{"compound": "SrRhGeSi2", "space_group": "I4mm, tetragonal", "method": "r²SCAN", "electric field gradient Vzz at Ge [×10²¹ V/m²]": -7.33, "germanium electric field gradient (EFG) asymmetry parameter": 0.00, "abs(CQ) for Ge [MHz]": 34.8, "Ge NQR frequency ν_NQR (highest line) [MHz]": 5.79, "electric field gradient Vzz at Si [×10²¹ V/m²]": 6.01, "silicon electric field gradient (EFG) asymmetry parameter": 0.04}
{"compound": "SrFeF4", "space_group": "C2/c, monoclinic", "method": "r²SCAN+U", "electric field gradient Vzz at Sr [×10²¹ V/m²]": 3.44, "strontium electric field gradient (EFG) asymmetry parameter": 0.70, "abs(CQ) for Sr [MHz]": 25.3, "Sr NQR frequency ν_NQR (highest line) [MHz]": 4.05, "electric field gradient Vzz at Fe [×10²¹ V/m²]": 18.2, "iron electric field gradient (EFG) asymmetry parameter": 0.43}